| Compound | Functional | Remark | Result | experimental value |
|---|---|---|---|---|
| BP(110) on a ZnTe(110) substrate | r2SCAN+rVV10 with HSE06 band edges | - | valence band discontinuity ΔEv (positive if higher in BP) 0.52 eV; conduction band discontinuity ΔEc (positive if higher in BP) 0.44 eV | - |
| I4mm Pb2ZrTiO6(110) [perovskite (100)] on P21/c Ca3WO6(001) | r2SCAN+rVV10 with HSE06 band edges | - | valence band discontinuity ΔEv (positive if higher in Pb2ZrTiO6) 1.27 eV | - |
| Bi2Se3O10(11-1) on a LiTaO3(11-20) substrate | r2SCAN+rVV10 with HSE06 band edges | - | valence band discontinuity ΔEv (positive if higher in Bi2Se3O10) 0.38 eV | - |
| Gd3BiO3(20-1) on a ThCu2P2(0001) substrate | r2SCAN+rVV10 with HSE06 band edges | 4f levels left out | valence band discontinuity ΔEv (positive if higher in Gd3BiO3) 0.92 eV; conduction band discontinuity ΔEc (positive if higher in Gd3BiO3) 1.19 eV | - |
| CdTe(110) on a FeAs2(010) substrate | r2SCAN+rVV10 with HSE06 band edges | - | valence band discontinuity ΔEv (positive if higher in CdTe) 0.06 eV; conduction band discontinuity ΔEc (positive if higher in CdTe) 0.03 eV | - |
| Fd-3m Ge(110) on F-43m CdS(110) | r2SCAN+rVV10 with HSE06 band edges | - | valence band discontinuity ΔEv (positive if higher in Ge) 1.82 eV; conduction band discontinuity ΔEc (positive if higher in Ge) 0.38 eV | the interface of Ge with CdS: valence band offset 1.75 eV (Ge's edge is the higher, amorphous Ge on cleaved CdS, photoemission), conduction band offset 0 eV (in size, amorphous Ge on cleaved CdS, photoemission) |
| P(010) on an ErNiSb(110) substrate | r2SCAN+rVV10 with HSE06 band edges | 4f levels left out | valence band discontinuity ΔEv (positive if higher in P) 0.24 eV; conduction band discontinuity ΔEc (positive if higher in P) 0.24 eV | - |
| SrMg2As2(10-11) on a FeF2(101) substrate | r2SCAN+rVV10 with HSE06 band edges | - | valence band discontinuity ΔEv (positive if higher in SrMg2As2) 0.78 eV; conduction band discontinuity ΔEc (positive if higher in SrMg2As2) -1.07 eV | - |
| P21/m ZrS3(001) on R-3c AlF3(01-12) | r2SCAN+rVV10 with HSE06 band edges | - | valence band discontinuity ΔEv (positive if higher in ZrS3) 7.06 eV; conduction band discontinuity ΔEc (positive if higher in ZrS3) -1.72 eV | - |
| La2Zr2O7(110) on a RbDyO2(10-14) substrate | r2SCAN+rVV10 with HSE06 band edges | 4f levels left out | valence band discontinuity ΔEv (positive if higher in La2Zr2O7) -1.16 eV; conduction band discontinuity ΔEc (positive if higher in La2Zr2O7) -0.65 eV | - |
| InSe(0001) [P-6m2] on a Ga2Te5(100) substrate | r2SCAN+rVV10 with HSE06 band edges | - | valence band discontinuity ΔEv (positive if higher in InSe) 0.29 eV; conduction band discontinuity ΔEc (positive if higher in InSe) -0.10 eV | - |
| Pnma BaH2(001) on P63/mmc Na3Sb(10-11) | r2SCAN+rVV10 with HSE06 band edges | - | valence band discontinuity ΔEv (positive if higher in BaH2) -2.02 eV; conduction band discontinuity ΔEc (positive if higher in BaH2) 0.97 eV | - |